r2SCAN shifted to the HSE06 gap run on TlZnPO4 (P21) finished: direct-transition absorption onset at α = 1 × 10⁴ cm⁻¹ = 5.25 eV, computed absorption onset relative to the band gap = 0.17 eV, direct-transition absorption onset at α = 10 × 10⁴ cm⁻¹ = 5.54 eV, direct optical absorption coefficient α at λ = 589 nm = 0.00 per μm, photovoltaic efficiency limit of a 0.5 μm film from direct optical transitions = 0.0 %
r2SCAN shifted to the HSE06 gap run on monoclinic K2(O2)F2 (P21/c) finished: direct-transition absorption onset at α = 1 × 10⁴ cm⁻¹ = 4.10 eV, computed absorption onset relative to the band gap = 0.25 eV, direct-transition absorption onset at α = 10 × 10⁴ cm⁻¹ = 9.20 eV, direct optical absorption coefficient α at λ = 589 nm = 0.00 per μm, photovoltaic efficiency limit of a 0.5 μm film from direct optical transitions = 0.0 %
r2SCAN shifted to the HSE06 gap run on monoclinic GeSi2O6 (C2/c) finished: direct-transition absorption onset at α = 1 × 10⁴ cm⁻¹ = 7.28 eV, computed absorption onset relative to the band gap = 0.65 eV, direct-transition absorption onset at α = 10 × 10⁴ cm⁻¹ = 8.09 eV, direct optical absorption coefficient α at λ = 589 nm = 0.00 per μm, photovoltaic efficiency limit of a 0.5 μm film from direct optical transitions = 0.0 %
r2SCAN+rVV10 shifted to the HSE06 gap run on rhombohedral CsInAl2Cl8 (R-3) finished: direct-transition absorption onset at α = 1 × 10⁴ cm⁻¹ = 5.10 eV, computed absorption onset relative to the band gap = 0.03 eV, direct-transition absorption onset at α = 10 × 10⁴ cm⁻¹ = 5.47 eV, direct optical absorption coefficient α at λ = 589 nm = 0.00 per μm, photovoltaic efficiency limit of a 0.5 μm film from direct optical transitions = 0.0 %
r2SCAN+rVV10 shifted to the HSE06 gap run on triclinic C12H15N3O (P-1) finished: direct-transition absorption onset at α = 1 × 10⁴ cm⁻¹ = 4.46 eV, computed absorption onset relative to the band gap = 0.05 eV, direct-transition absorption onset at α = 10 × 10⁴ cm⁻¹ = 4.78 eV, direct optical absorption coefficient α at λ = 589 nm = 0.00 per μm, photovoltaic efficiency limit of a 0.5 μm film from direct optical transitions = 0.0 %
r2SCAN shifted to the HSE06 gap run on orthorhombic RbClO2 (Cmcm) finished: direct-transition absorption onset at α = 1 × 10⁴ cm⁻¹ = 4.98 eV, computed absorption onset relative to the band gap = 0.75 eV, direct-transition absorption onset at α = 10 × 10⁴ cm⁻¹ = 6.78 eV, direct optical absorption coefficient α at λ = 589 nm = 0.00 per μm, photovoltaic efficiency limit of a 0.5 μm film from direct optical transitions = 0.0 %
r2SCAN+rVV10 shifted to the HSE06 gap run on hexagonal LaCmCl6 (P-6) finished: direct-transition absorption onset at α = 1 × 10⁴ cm⁻¹ = 5.69 eV, computed absorption onset relative to the band gap = 0.06 eV, direct-transition absorption onset at α = 10 × 10⁴ cm⁻¹ = 5.75 eV, direct optical absorption coefficient α at λ = 589 nm = 0.00 per μm, photovoltaic efficiency limit of a 0.5 μm film from direct optical transitions = 0.0 %
r2SCAN shifted to the HSE06 gap run on orthorhombic Ag3TeF7 (Cmc21) finished: direct-transition absorption onset at α = 1 × 10⁴ cm⁻¹ = 4.05 eV, computed absorption onset relative to the band gap = 0.15 eV, direct-transition absorption onset at α = 10 × 10⁴ cm⁻¹ = 5.59 eV, direct optical absorption coefficient α at λ = 589 nm = 0.00 per μm, photovoltaic efficiency limit of a 0.5 μm film from direct optical transitions = 0.0 %
r2SCAN shifted to the HSE06 gap run on tetragonal MgSO4 (I41/amd) finished: direct-transition absorption onset at α = 1 × 10⁴ cm⁻¹ = 9.04 eV, computed absorption onset relative to the band gap = 1.10 eV, direct-transition absorption onset at α = 10 × 10⁴ cm⁻¹ = 9.75 eV, direct optical absorption coefficient α at λ = 589 nm = 0.00 per μm, photovoltaic efficiency limit of a 0.5 μm film from direct optical transitions = 0.0 %
r2SCAN+rVV10 shifted to the HSE06 gap run on triclinic C4H3Br3N2 (P-1) finished: direct-transition absorption onset at α = 1 × 10⁴ cm⁻¹ = 4.71 eV, computed absorption onset relative to the band gap = 0.29 eV, direct-transition absorption onset at α = 10 × 10⁴ cm⁻¹ = 5.40 eV, direct optical absorption coefficient α at λ = 589 nm = 0.00 per μm, photovoltaic efficiency limit of a 0.5 μm film from direct optical transitions = 0.0 %
r2SCAN+U+rVV10 shifted to the HSE06 gap run on monoclinic KTlMn2Cl6 (C2/c) finished: direct-transition absorption onset at α = 1 × 10⁴ cm⁻¹ = 5.42 eV, computed absorption onset relative to the band gap = 0.01 eV, direct-transition absorption onset at α = 10 × 10⁴ cm⁻¹ = 5.55 eV, direct optical absorption coefficient α at λ = 589 nm = 0.00 per μm, photovoltaic efficiency limit of a 0.5 μm film from direct optical transitions = 0.0 %
r2SCAN+U shifted to the HSE06 gap run on weberite Na2MnGaF7 finished: direct-transition absorption onset at α = 1 × 10⁴ cm⁻¹ = 5.84 eV, computed absorption onset relative to the band gap = 1.21 eV, direct-transition absorption onset at α = 10 × 10⁴ cm⁻¹ = 8.48 eV, direct optical absorption coefficient α at λ = 589 nm = 0.00 per μm, photovoltaic efficiency limit of a 0.5 μm film from direct optical transitions = 0.0 %